Computed values

MoS4W, sheet, in-plane uniaxial ε = +1.5%, ⊥ shortest lattice translation, other dimensions kept constant | r²SCAN | ionization potential 5.96 eV
SbScSnTe4, sheet | PW91 (remark: doubtful) | ionization potential 4.55 eV